Calculated properties

1. slab model of the orthorhombic Pca21 Hf0.5Zr0.5O2 (011) surface (free-standing, 6 cation layers), polar axis c, Hf and Zr in alternate planes, with 1 × (OH⁻ added on the positive face and H⁺ added on the negative face) per 37 Å² cell: r²SCAN+rVV10 (remark: not checked against measurements) mean cation q_Bader (cation layer 1 from the +P face) 2.62 e, mean cation q_Bader (cation layer 2 from the +P face) 2.65 e, mean cation q_Bader (cation layer 3 from the +P face) 2.67 e, mean cation q_Bader (cation layer 4 from the +P face) 2.66 e, mean cation q_Bader (cation layer 5 from the +P face) 2.68 e, mean cation q_Bader (cation layer 6 from the +P face) 2.61 e
2. a free-standing (112) film of 8 cation layers cut from tetragonal (P42/nmc) HfO2, indexed on a 3.6 × 3.6 × 5.2 Å cell, with 3 × (O replaced by 2 F) on each face per 36 Å² cell: r²SCAN+rVV10 (remark: not checked against measurements; the film left that phase as it relaxed, and what it became depends on the search) average cation Bader charge in cation layer 1 from the surface (averaged over both surfaces) 2.73 e, average cation Bader charge in cation layer 2 from the surface (averaged over both surfaces) 2.69 e, average cation Bader charge in cation layer 3 from the surface (averaged over both surfaces) 2.68 e, average cation Bader charge in cation layer 4 from the surface (averaged over both surfaces) 2.66 e